[PBEsol] Cu3 Ge2 Ir4 in P-3m1, No. 164: c33 = 366.2 GPa, c44 = 82.37 GPa, νH = 0.349, aggregate compressional wave velocity VP = 4.821 km/s, transverse sound velocity vt of the polycrystalline aggregate = 2.321 km/s, θD^el = 329.2 K